Computed values

We ran PBEsol on randomly distributed substitutional Ti on Al sites in tetragonal copper dialuminide (I4/mcm, no. 140) (c = 2.9/100 per lattice site, or 4% relative to Al sites only) and found that its typical dNN(Ti–Ti) is 5.07 Å, its typical distance d(Ti–Cu) to the closest Cu atom is 2.65 Å, its typical distance d(Ti–Al) to the closest Al atom is 2.70 Å, its typical dNN(Cu–Cu) is 2.40 Å, its typical distance d(Cu–Al) to the closest Al atom is 2.52 Å and its typical dNN(Al–Al) is 2.70 Å.